Calculations on K₂AgU₃Se₈ (Cm, monoclinic) with r²SCAN+rVV10 yield a mean Bader charge (K) of 0.83 e, a mean Bader charge (Ag) of 0.39 e, a mean Bader charge (U) of 1.99 e and a mean Bader charge (Se) of -1.00 e.

With r2SCAN meta-GGA, we obtain for Au₁₄GeSb (Amm2, orthorhombic) a mean Bader charge (Au) of -0.07 e, a mean Bader charge (Ge) of 0.38 e and a mean Bader charge (Sb) of 0.56 e.

With r2SCAN meta-GGA, we obtain for EuOs2P2 (I4/mmm) a mean Bader charge (Eu) of 1.42 e, a mean Bader charge (Os) of -0.30 e and a mean Bader charge (P) of -0.41 e.

With r²SCAN+rVV10, we obtain for Nb2Te9 (P-1) a mean Bader charge (Nb) of 1.19 e and a mean Bader charge (Te) of -0.26 e.

Calculations on La₂Ni₅Pt₅ (Pmmm, orthorhombic) with r2SCAN meta-GGA yield a mean Bader charge (La) of 1.66 e, a mean Bader charge (Ni) of 0.06 e and a mean Bader charge (Pt) of -0.73 e.

With r2SCAN meta-GGA, we obtain for ScFe₃B₄ (Cmcm, orthorhombic) a mean Bader charge (Sc) of 1.60 e, a mean Bader charge (Fe) of 0.11 e and a mean Bader charge (B) of -0.48 e.

Calculations on Zr3Al (Pm-3m) with r2SCAN meta-GGA yield a mean Bader charge (Zr) of 0.42 e and a mean Bader charge (Al) of -1.26 e.

Calculations on Hg₃SnSe₂F₆ (P3̄m1, trigonal) with r²SCAN+rVV10 yield a mean Bader charge (Hg) of 0.64 e, a mean Bader charge (Sn) of 2.83 e, a mean Bader charge (Se) of -0.07 e and a mean Bader charge (F) of -0.77 e.

With r2SCAN meta-GGA, we obtain for Y₅Ir₂In₄ (Pbam, orthorhombic) a mean Bader charge (Y) of 1.56 e, a mean Bader charge (Ir) of -2.02 e and a mean Bader charge (In) of -0.94 e.

With r2SCAN meta-GGA, we obtain for PtAg₂Zn₅ (I4/mmm, tetragonal) a mean Bader charge (Pt) of -1.12 e, a mean Bader charge (Ag) of -0.23 e and a mean Bader charge (Zn) of 0.32 e.

With r²SCAN+rVV10, we obtain for BaMnS₂ (Pnma, orthorhombic) a mean Bader charge (Ba) of 1.49 e, a mean Bader charge (Mn) of 1.15 e and a mean Bader charge (S) of -1.32 e.

Calculations on RuRh₂IrGa₄ (R3̄m, rhombohedral) with r2SCAN meta-GGA yield a mean Bader charge (Ru) of -0.61 e, a mean Bader charge (Rh) of -0.62 e, a mean Bader charge (Ir) of -1.02 e and a mean Bader charge (Ga) of 0.72 e.

Calculations on SrZrTe4 (Cmcm) with r²SCAN+rVV10 yield a mean Bader charge (Sr) of 1.48 e, a mean Bader charge (Zr) of 1.76 e and a mean Bader charge (Te) of -0.81 e.

Calculations on In₅Ga₂ (P1̄, triclinic) with r2SCAN meta-GGA yield a mean Bader charge (In) of 0.11 e and a mean Bader charge (Ga) of -0.27 e.

Calculations on Au5GeBi2 (Cm) with r2SCAN meta-GGA yield a mean Bader charge (Au) of -0.36 e, a mean Bader charge (Ge) of 0.55 e and a mean Bader charge (Bi) of 0.62 e.

Calculations on La₂Pd₂Al (Immm, orthorhombic) with r2SCAN meta-GGA yield a mean Bader charge (La) of 1.32 e, a mean Bader charge (Pd) of -1.43 e and a mean Bader charge (Al) of 0.22 e.

With r2SCAN meta-GGA, we obtain for Sr₂Pd₅Cu₅ (Pmmm, orthorhombic) a mean Bader charge (Sr) of 1.41 e, a mean Bader charge (Pd) of -0.54 e and a mean Bader charge (Cu) of -0.03 e.

Calculations on Ba₂TeSe₄ (P2₁/m, monoclinic) with r²SCAN+rVV10 yield a mean Bader charge (Ba) of 1.46 e, a mean Bader charge (Te) of 0.66 e and a mean Bader charge (Se) of -0.89 e.

With r²SCAN+U, we obtain for CuAs₂O₆ (C2/c, monoclinic) a mean Bader charge (Cu) of 1.38 e, a mean Bader charge (As) of 2.86 e and a mean Bader charge (O) of -1.18 e.

With r2SCAN meta-GGA, we obtain for Mn₃Al₉Si (P6₃/mmc, hexagonal) a mean Bader charge (Mn) of -2.20 e, a mean Bader charge (Al) of 0.89 e and a mean Bader charge (Si) of -1.37 e.

With r2SCAN meta-GGA, we obtain for BaCuSn₂ (Cmcm, orthorhombic) a mean Bader charge (Ba) of 1.19 e, a mean Bader charge (Cu) of -0.40 e and a mean Bader charge (Sn) of -0.39 e.

With r2SCAN meta-GGA, we obtain for Cr₂Ni₅Rh (Immm, orthorhombic) a mean Bader charge (Cr) of 0.71 e, a mean Bader charge (Ni) of -0.19 e and a mean Bader charge (Rh) of -0.47 e.

With r²SCAN+rVV10, we obtain for CdGa₂Br₂Cl₆ (P3̄, trigonal) a mean Bader charge (Cd) of 1.26 e, a mean Bader charge (Ga) of 1.58 e, a mean Bader charge (Br) of -0.46 e and a mean Bader charge (Cl) of -0.58 e.

Calculations on Li₃AgPu₂S₆ (C2/m, monoclinic) with r2SCAN meta-GGA yield a mean Bader charge (Li) of 0.91 e, a mean Bader charge (Ag) of 0.50 e, a mean Bader charge (Pu) of 1.95 e and a mean Bader charge (S) of -1.19 e.